Simulation summary

compound  case  functional  Ge-Cl distance (breaking bond) [Å]  Ge-Cl Mayer bond order (breaking bond)  Al-H distance (breaking bond) [Å]  Al-H Mayer bond order (breaking bond)  Ge-H distance (forming bond) [Å]  Ge-H Mayer bond order (forming bond)
the transition state of the gas-phase ligand exchange GeH2Cl2 + AlH3 → GeH3Cl + AlH2Cl  singlet path  ωB97X-D3(BJ)  2.50  0.46  1.71  0.42  1.74  0.48